A C self-interstitial complexed with a H interstitial in 4H-SiC (4H polytype, charge 0, Cs symmetry, atom: the defect's H, with 1 C as neighbours) was studied in DFT (r2SCAN), where its maximum eigenvalue of the atom's 3×3 on-site Hessian block (all other atoms frozen) equals 29.6 eV/Å², its on-site force constant along the intermediate principal axis (all other atoms fixed) equals 7.43 eV/Å², its self-force constant along the softest principal axis with the rest of the lattice frozen equals 4.82 eV/Å² and its decrease in harmonic zero-point energy on replacing hydrogen with deuterium equals 96 meV. A N interstitial in monoclinic HfO2 (#14) (charge -1, at a 3-fold site of O, C1 symmetry, atom: the defect's N, with 1 O and 3 Hf as neighbours) was studied in DFT (r2SCAN) (remark: the structure may be metastable in r2SCAN), where its maximum eigenvalue of the atom's 3×3 on-site Hessian block (all other atoms frozen) equals 24.9 eV/Å², its on-site force constant along the intermediate principal axis (all other atoms fixed) equals 22.5 eV/Å² and its self-force constant along the softest principal axis with the rest of the lattice frozen equals 13.2 eV/Å². Within DFT (r2SCAN), Li on Ga's site next to interstitial H in wurtzite GaN (P63mc) (charge -1, C3v symmetry, atom: the defect's H, with 1 N and 1 Li as neighbours) is found to have a maximum eigenvalue of the atom's 3×3 on-site Hessian block (all other atoms frozen) of 44.3 eV/Å², an on-site force constant along the intermediate principal axis (all other atoms fixed) of 2.12 eV/Å², a self-force constant along the softest principal axis with the rest of the lattice frozen of 2.10 eV/Å² and a decrease in harmonic zero-point energy on replacing hydrogen with deuterium of 87 meV. Within DFT (r2SCAN), Be on Si's site in diamond cubic Si (Fd-3m) (charge -1, C3v but nearly Td symmetry, atom: the defect's Be, with 4 Si as neighbours) (remark: a nearby empty level may soften the modes too much) is found to have a maximum eigenvalue of the atom's 3×3 on-site Hessian block (all other atoms frozen) of 9.57 eV/Å², an on-site force constant along the intermediate principal axis (all other atoms fixed) of 7.00 eV/Å² and a self-force constant along the softest principal axis with the rest of the lattice frozen of 6.10 eV/Å². Within DFT (r2SCAN), an O self-interstitial complexed with an O self-interstitial in quartz (SiO2) (#154) (charge -2, C1 symmetry, atom: the other of the defect's two O, with 1 O and 1 Si as neighbours) (remark: further local modes may be missing) is found to have a maximum eigenvalue of the atom's 3×3 on-site Hessian block (all other atoms frozen) of 29.9 eV/Å², an on-site force constant along the intermediate principal axis (all other atoms fixed) of 21.9 eV/Å² and a self-force constant along the softest principal axis with the rest of the lattice frozen of 8.61 eV/Å². Substitutional Hf on the Si site complexed with substitutional Mg on the Si site in beta-Si3N4 (charge 0, C1 symmetry, atom: the defect's Mg, with 4 N as neighbours) was studied in DFT (r2SCAN), where its maximum eigenvalue of the atom's 3×3 on-site Hessian block (all other atoms frozen) equals 24.3 eV/Å², its on-site force constant along the intermediate principal axis (all other atoms fixed) equals 18.7 eV/Å² and its self-force constant along the softest principal axis with the rest of the lattice frozen equals 10.6 eV/Å². A H interstitial in zinc blende CdTe (#216) (charge +1, C3v symmetry, atom: the defect's H, with 1 Te as neighbours) was studied in DFT (r2SCAN), where its maximum eigenvalue of the atom's 3×3 on-site Hessian block (all other atoms frozen) equals 14.8 eV/Å², its on-site force constant along the intermediate principal axis (all other atoms fixed) equals 0.36 eV/Å², its self-force constant along the softest principal axis with the rest of the lattice frozen equals 0.35 eV/Å² and its decrease in harmonic zero-point energy on replacing hydrogen with deuterium equals 47 meV. Within DFT (r2SCAN), substitutional C on the N site complexed with substitutional Ge on the Al site in wurtzite AlN (#186) (charge +1, Cs symmetry, atom: the defect's C, with 1 Ge and 3 Al as neighbours) is found to have a maximum eigenvalue of the atom's 3×3 on-site Hessian block (all other atoms frozen) of 25.5 eV/Å², an on-site force constant along the intermediate principal axis (all other atoms fixed) of 16.4 eV/Å² and a self-force constant along the softest principal axis with the rest of the lattice frozen of 12.7 eV/Å². Within DFT (r2SCAN), O on P's site next to Zn on Ga's site in zinc-blende GaP (F-43m) (charge 0, C3v symmetry, atom: the defect's O, with 3 Ga as neighbours) is found to have a maximum eigenvalue of the atom's 3×3 on-site Hessian block (all other atoms frozen) of 9.33 eV/Å², an on-site force constant along the intermediate principal axis (all other atoms fixed) of 9.28 eV/Å² and a self-force constant along the softest principal axis with the rest of the lattice frozen of 4.02 eV/Å². Substitutional C on the Al site complexed with substitutional Ca on the Al site in α-Al2O3 (charge -2, C1 symmetry, atom: the defect's C, with 2 O, 1 Al and 1 Ca as neighbours) was studied in DFT (r2SCAN), where its maximum eigenvalue of the atom's 3×3 on-site Hessian block (all other atoms frozen) equals 47.1 eV/Å², its on-site force constant along the intermediate principal axis (all other atoms fixed) equals 30.3 eV/Å² and its self-force constant along the softest principal axis with the rest of the lattice frozen equals 15.7 eV/Å². Mg on Hf's site next to interstitial H in HfZrO4 (Pc) (polar orthorhombic phase, Hf and Zr in alternate (001) planes, charge -1, C1 symmetry, atom: the defect's H, with 1 O and 1 Zr as neighbours) was studied in DFT (r2SCAN), where its maximum eigenvalue of the atom's 3×3 on-site Hessian block (all other atoms frozen) equals 46.3 eV/Å², its on-site force constant along the intermediate principal axis (all other atoms fixed) equals 2.81 eV/Å², its self-force constant along the softest principal axis with the rest of the lattice frozen equals 1.65 eV/Å² and its decrease in harmonic zero-point energy on replacing hydrogen with deuterium equals 89 meV. Within DFT (r2SCAN), C on O's site next to Ti on Zr's site in monoclinic ZrO2 (P21/c) (charge -2, at a 4-fold site of O, C1 symmetry, atom: the defect's C, with 1 Ti, 3 Zr and 3 O as neighbours) (remark: the structure may be metastable in r2SCAN) is found to have a maximum eigenvalue of the atom's 3×3 on-site Hessian block (all other atoms frozen) of 28.3 eV/Å², an on-site force constant along the intermediate principal axis (all other atoms fixed) of 17.1 eV/Å² and a self-force constant along the softest principal axis with the rest of the lattice frozen of 15.9 eV/Å².